| compound | symmetry | theory | Fröhlich scattering fraction for electrons in the impurity-free crystal at 600 K [%] | n-type power factor anisotropy at 600 K (AMSET, best-axis peak over worst-axis value at the same doping) | (S²σ)_max along the best-performing axis (n-type, T = 600 K, AMSET) [μW/(cm K²)] | electrical conductivity at an electron concentration of 10¹⁹ cm⁻³ and 600 K (AMSET) [S/cm] | AMSET-calculated mobility at 600 K for an electron concentration of 10¹⁹ cm⁻³ [cm² V⁻¹ s⁻¹] |
|---|---|---|---|---|---|---|---|
| Al$_{2}$GeTe | I$\bar{4}$2d | AMSET without the carriers' screening of phonons (r²SCAN's bands fitted to HSE06's, with spin-orbit coupling) | 89 | 1.8 | 35.8 | 101 | 63 |
| Tl$_{2}$HfTe$_{3}$ | P2$_{1}$/m | AMSET without the carriers' screening of phonons (r²SCAN's bands fitted to HSE06's, with spin-orbit coupling) | 97 | 187.9 | 20.9 | 23 | 10 |
| Cd$_{5}$OS$_{4}$ | I$\bar{4}$m2 | AMSET without the carriers' screening of phonons (r²SCAN's bands fitted to HSE06's, with spin-orbit coupling) | 91 | 1.0 | 3.2 | 99 | 62 |
| Bi$_{2}$TeS$_{2}$ | R$\bar{3}$m | AMSET without the carriers' screening of phonons (r²SCAN's bands fitted to HSE06's, with spin-orbit coupling) | 97 | 15.2 | 6.6 | 136 | 85 |
| AgGa2AsSe2 | I-4m2 | AMSET without the carriers' screening of phonons (r²SCAN's bands fitted to HSE06's, with spin-orbit coupling) | 96 | 1.4 | 7.8 | 413 | 258 |
| CsLuZnTe$_{3}$ | Cmcm | AMSET without the carriers' screening of phonons (r²SCAN's bands fitted to HSE06's, with spin-orbit coupling) | 97 | 892.3 | 17.5 | 20 | 12 |
| ordered CuGa$_{0.5}$Al$_{0.5}$S$_{2}$ | I$\bar{4}$ | AMSET without the carriers' screening of phonons (r²SCAN's bands fitted to HSE06's, with spin-orbit coupling) | 93 | 1.1 | 5.8 | 126 | 79 |
| MgHg$_{2}$Se$_{3}$ | Imm2 | AMSET without the carriers' screening of phonons (r²SCAN's bands fitted to HSE06's, with spin-orbit coupling) | 98 | 1.1 | 3.2 | 191 | 119 |